amorphous InGaZnO4, Ga atom (bonded to 5 O at 1.85 to 2.02 Å), defect-free, melt-quenched sample 6; r²SCAN (remark: such values missed their lab check; a learned potential made the glass); quadrupole interaction constant C_Q of the ⁷¹Ga nucleus -8.2 MHz; EFG asymmetry parameter η 0.46
Cr single atom on defective free-standing 1H-WSe2 monolayer with a seven-atom vacancy (1 W + its 6 Se neighbours); r2SCAN+rVV10 (remark: this method missed its lab check; the empty opening is metastable); binding energy at the global-minimum site with respect to the free atom, positive if bound 4.93 eV; energy at the most stable site relative to bulk Cr -1.18 eV; relative energy of the deepest site (zero: adatom on pristine sheet) -4.04 eV
pristine (110) facet of Mo, ordered monolayer of the carboxylic acid C13H26O2 (R-COOH → RCOO* + ½ H2, R = dodecyl), 4.09 molecules per square nanometre, with 2 in the computational cell; optB88-vdW on rev-vdW-DF2 geometries (remark: this kind of calculation missed its lab check; such changes were mostly too negative; noisy by about 0.05 eV; a carboxylate has bent over, and binds through its carbon too); work function change upon coating -0.76 eV
clean ruthenium (0001) surface, reaction GeH4 → GeH3* + H* (dissociative adsorption), slab model with a 1.01 nm² lateral cell; r2SCAN+rVV10 (remark: other bonds change too); difference in zero-point energy between the product and the separated reactants (product minus reactants) -0.09 eV
reaction TiCl4* + Si* → TiCl3* + SiCl* on Si/Ti-terminated C54-TiSi2(131) (axes a < b < c); RPBE//rev-vdW-DF2 (remark: the barrier may be too low, as DFT didn't follow the whole path); activation energy Ea (reference: reactants adsorbed separately) 0.73 eV
(101) surface of α-cristobalite SiO2 with 4.9 Q³ silanols/nm², band of the Si-O stretch of O bonded to Hf and Si (mixed with the Hf-O stretch of O bonded to Hf and Si; one mode per cell) at the reacting site before the step O-HfCl3* + H2S → O-HfCl2(SH)* + HCl (earlier: HfCl4 binds at O-H and loses Cl as HCl), computational cell 1.6 nm² in area; rev-vdW-DF2; mean bond distance of the stretching bonds 1.631 Å
germanium, substitutional Ni (Ni_Ge), net magnetization 2 μB (q = 0), 1 μB (q = -1); DD-r2SCAN (remark: the spin is unsure; such values missed their lab check); ħω_eff, charge state q = 0, along the 0/-1 configuration coordinate 9 meV; reorganisation energy λ for q = -1, starting at the q = 0 equilibrium geometry 0.07 eV; SHR in charge state -1, from the geometry of charge state 0 6.2; ħω_eff, charge state q = -1, along the 0/-1 configuration coordinate 11 meV
gas-phase dissociative ionization e⁻ + MoO2Cl2(py) → MoOCl2(py)⁺ + O + 2 e⁻, py: pyridine; r2SCAN-D4//ωB97X-D3(BJ) (remark: not checked against measurements); thermochemical threshold Eth(0 K) 12.69 eV
baddeleyite-type hafnium oxide, interstitial H complexed with a substitutional La impurity at the Hf site (H_i–La_Hf), charge +1, spin 1/2, about C1 symmetry, nucleus: H with 1 O at 0.98 Å, 1 Hf at 2.33 Å and 1 La at 2.85 Å, part of the defect, 3.95 Å from the atom with the most spin; HSE06; ¹H A-tensor principal component of least magnitude -0.81 MHz; ¹H A-tensor principal component of second-largest magnitude -0.98 MHz; ¹H A-tensor principal component of greatest magnitude 1.71 MHz
amorphous Al2O3 bearing 7.2 OH groups per square nanometer, surface O atom (bonded to 3 Al, and to Hf of the adsorbate; 1.7 Å below the adsorbate-free surface's top heavy atom) beside intact adsorbed HfBr4, 0.90 nm⁻² coverage; HSE06 ΔSCF on r2SCAN+rVV10 geometries (remark: its lab check passed, but had no case like this; one small patch, and a learned potential made the glass; the surface is metastable, as it has a lower form; a bond of the surface opens); O 1s BE (vs. E_vac of the adsorbate-free surface, one-point calibration to experiment) 535.91 eV; O 1s binding energy shift relative to the substrate peak -0.08 eV
peroxide defect formed by hole self-trapping (charge state +2) in amorphous In-Ga-Zn-O (In:Ga:Zn = 5:1:6), mean of sites at the valence band edge, Fermi level at the conduction band edge, with respect to the perfect film; r²SCAN (remark: a learned potential made the glass; not checked against measurements, and a related check on crystals missed); E_form, charge state +2 2.51 eV
a-InGaO (In:Ga = 1:2), O atom (bonded to 3 In and 1 Ga; 3.35 Å from the defect) at an O vacancy (charge +2; the missing O was bonded to 2 In and 2 Ga; nearest metals In at 2.1 Å, Ga at 2.4 Å, Ga at 2.5 Å, In at 2.5 Å and Ga at 3.6 Å); HSE06 on r2SCAN geometries (remark: such values missed their lab check; a learned potential made the glass; the sign means little, as η is near 1); C_Q(¹⁷O) 1.90 MHz